Computed values

r2SCAN+U gives orthorhombic V6BaO11 in Cmcm, no. 63 a magnetization of 0.59 T. r2SCAN meta-GGA predicts that Ag5Bi2F12 in C2/m has a magnetization of 0.043 T. r2SCAN meta-GGA predicts that tetragonal Pd14MnHf in P4/mmm, no. 123 has a magnetization of 0.27 T and an electron spin polarisation at εF of -21 %. r2SCAN+rVV10 gives K4TlCe3Se8 in R-3m a magnetization of 0.055 T and an electron spin polarisation at εF of 86 %. r2SCAN+U gives monoclinic MnLi2AsO6 in C2, no. 5 a magnetization of 0.24 T and an electron spin polarisation at εF of 100 %. r2SCAN+rVV10 gives trigonal MoTa2Te2S4 in P3m1, no. 156 a magnetization of 0.076 T and an electron spin polarisation at εF of -41 %. r2SCAN+U+rVV10 gives monoclinic HgCu2NaCl6 in C2/c, no. 15 a magnetization of 0.049 T and an electron spin polarisation at εF of -100 %. r2SCAN+U predicts that NaAgPuCl5 in C2/c has a magnetization of 0.25 T. r2SCAN meta-GGA predicts that ZrCo5Si3 in P63/m has a magnetization of 0.18 T and an electron spin polarisation at εF of 2 %. r2SCAN+U predicts that rhombohedral MnS2O8 in R3, no. 146 has a magnetization of 0.26 T. r2SCAN+rVV10 predicts that C18H6Mn3O12 in P21/c has a magnetization of 0.15 T. r2SCAN meta-GGA predicts that hexagonal Y2La7 in P-62m, no. 189 has a magnetization of 0.007 T and an electron spin polarisation at εF of 0.0 %. r2SCAN meta-GGA gives rhombohedral Ni8CoSc3 in R3m, no. 160 a magnetization of 0.23 T and an electron spin polarisation at εF of -52 %. r2SCAN meta-GGA predicts that orthorhombic IrNi5Co6 in Cmmm, no. 65 has a magnetization of 1.38 T and an electron spin polarisation at εF of -55 %. r2SCAN meta-GGA predicts that tetragonal IrRhFe6 in P4/mmm, no. 123 has a magnetization of 2.21 T and an electron spin polarisation at εF of -25 %. r2SCAN+U predicts that monoclinic CrF2 in P21/c, no. 14 has a magnetization of 1.19 T.